Computed values

otherwise clean GaAs(110), reaction AsH3(g) + CH3* → AsH2* + CH4(g) (exchange with a surface group; the molecule's H atom bonds to the surface group's C atom, and the rest of the molecule stays on the surface) at a surface Ga atom, a neighbouring As bears H, 1.35 nm² cell by transition-state theory on ωB97M-V//r2SCAN+rVV10 (remark: not checked against measurements) => log10 of the rate of crossing the barrier in s⁻¹ (from the gas at 1 Torr, per free site, 400 °C) -2.6, log10 of the rate of crossing the barrier in s⁻¹ (from the gas at 1 Torr, per free site, 550 °C) -1.8, log10 of the rate of crossing the barrier in s⁻¹ (from the gas at 1 Torr, per free site, 700 °C) -1.2, log10 of the rate constant of crossing the barrier in s⁻¹ (from the adsorbed state, 400 °C) 2.5, log10 of the rate constant of crossing the barrier in s⁻¹ (from the adsorbed state, 550 °C) 4.2, log10 of the rate constant of crossing the barrier in s⁻¹ (from the adsorbed state, 700 °C) 5.3
gas-phase dissociative ionization e⁻ + GaCl2(NEtMe) → GaCl2⁺ + NEtMe + 2 e⁻ by CCSD(T)//ωB97X-D3(BJ) (remark: not checked against measurements) => thermochemical threshold energy at 0 K 11.44 eV
α-cristobalite SiO₂(101) surface with 4.9 single silanol groups per nm², band of the bend of OH bonded to Si (mixed with the Si-O stretch of OH bonded to Si; motion of the slab's own bonds; 2 modes per cell) at the reacting site before the step O-H* + Mo(NMe2)4 → O-Mo(NMe2)3* + HNMe2, in-plane cell area of 1.6 nm² by r2SCAN+rVV10 (remark: such values missed their lab check in r2SCAN+rVV10) => harmonic wavenumber (intensity-weighted mean) 984 cm-1
amorphous Ga-Zn oxide (Ga:Zn = 5:1), Ga atom (bonded to 4 O; 1.64 Å from the defect) at an O vacancy (charge 0; the missing O was bonded to 3 Ga; nearest metals Ga at 1.6 Å, Ga at 1.6 Å, Ga at 2.9 Å, Zn at 3.7 Å and Ga at 3.7 Å) by DFT (r2SCAN) (remark: such values missed their lab check; a learned potential made the glass) => quadrupole coupling C_Q of ⁷¹Ga 22.0 MHz, field-gradient asymmetry η 0.28
Co(CH₂CHCH₂)(CO)₃_ad on the mixed Co–Si termination of CoSi(100) already covered by Si adatoms at an areal density of 14.1 nm⁻², in-plane cell area 1.56 nm² by RPBE//rev-vdW-DF2 (remark: the same calculation in rev-vdW-DF2 missed its lab check on clean surfaces; the surface itself rearranges; an adsorbed state may be short-lived) => change in adsorption energy from the clean surface (positive if weaker) 0.66 eV
amorphous indium hafnium oxide (In:Hf = 5:1 in atomic ratio) with interstitial hydrogen by HISS + transition-state theory with r2SCAN prefactors (remark: a learned potential made the glass; the activation energy is too high, to judge by measurements on In-Ga-Zn oxides) => standard deviation over samples of the activation energy of the defect's diffusivity (charge +1, 100 to 400 °C) 0.20 eV
antipolar Pbca-HfO₂ with 12.5% of the host cations replaced by scandium and 3.12% of the oxygen sites left vacant to compensate, polar-phase (111) in-plane lattice, ε∥ = 0%, this phase in its lowest-energy epitaxial orientation, single quasirandom Hf₂₈Sc₄O₆₂ supercell by HSE06 on r2SCAN+rVV10 geometries (remark: not checked against measurements) => highest filled level relative to the polar Pca21 film's (aligned at the anions) -0.11 eV, lowest empty level relative to the polar Pca21 film's (aligned at the anions) -0.15 eV
h-boron nitride [P6₃/mmc], complex formed by Be replacing B and C replacing N (Be_B–C_N), at the measured lattice, charge 0, spin 1, about C2v symmetry, nucleus: N with 2 B at 1.41 to 1.42 Å and 1 Be at 1.51 Å, 2.75 Å from the atom with the most spin, mean of 2 alike by hybrid DFT (HSE06) (remark: the ground state is unsure) => net p spin on the atom (in its PAW sphere) 0.033 electrons